First-principles data

With DFT (r2SCAN), we obtain for Ca2CuRuO6 in P21/c a magnetisation of 0.11 T.
Calculations on Ba2YRhO6 in Fm-3m, no. 225 with DFT (r2SCAN) yield an interband ε2 (0.5 eV) of 1.9, an interband ε2 (0.75 eV) of 0.24, an interband ε2 (1 eV) of 0.14, an interband ε2 (1.25 eV) of 0.98, an interband ε2 (1.5 eV) of 2.2 and an interband ε2 (2 eV) of 5.3.
With DFT (r2SCAN), we obtain for Eu6UO12 in R-3 a magnetisation of 1.49 T.
Calculations on Rb3TbSb2Te6 in C2/m, no. 12 with r2SCAN+rVV10 yield a hole mass (along a) of 0.43 m_e, a hole mass (along b) of 0.45 m_e and a hole mass (normal to the ab plane) of 42 m_e.
With DFT (r2SCAN), we obtain for CaMg4 in I4/m a unscreened plasma energy of free electrons of 5.43 eV, a least unscreened plasma energy over polarisations of 5.04 eV, a lowest plasmon of 10.28 eV, a plasmonic quality −ε1/ε2 at 633 nm of 2.0, a sunlight absorbed by an opaque piece of 18 % and a daylight through a 10 nm film of 32 %.
Calculations on C20H36Cl2CuN12O8 in P-1, no. 2 with r2SCAN+rVV10 yield a volume of 8.9 Å³/atom.
Calculations on CaHg4F10 in I4/m, no. 87 with DFT (r2SCAN) yield a nearest neighbours (Ca–F) of 2.36 Å and a nearest neighbours (Hg–F) of 2.40 Å.
Calculations on SmNi2Si2 in I4/mmm, no. 139 with DFT (r2SCAN) yield an absorption of a small sphere in water (400 to 700 nm) of 21 μm²/μm³ and an absorption of a small sphere in water (700 to 1350 nm) of 8.0 μm²/μm³.
Calculations on Na6CrCl8 in I4/mmm, no. 139 with r2SCAN+U yield a Curie temperature of 1.5 K, a mean field temperature of 2.0 K, a Curie Weiss temperature of 2.0 K, a magnon bandwidth of 0.60 meV, a spin wave stiffness of 2.4 meV Å² and an exchange stiffness of 0.01 pJ/m.
With DFT (r2SCAN), we obtain for BaRu2Ge2B in P4/mmm, no. 123 a nearest neighbours (Ru–B) of 2.09 Å, a nearest neighbours (Ru–Ge) of 2.56 Å and a nearest neighbours (Ba–B) of 3.19 Å.
Calculations on UMoO4 in Cmmm, no. 65 with r2SCAN+U yield an energy above hull of 18 meV/atom and a density of 8.14 g/cm³.
With hybrid DFT (HSE06), we obtain for BaAg2SiTe2S2 in C2, no. 5 a calculated band gap of 1.18 eV.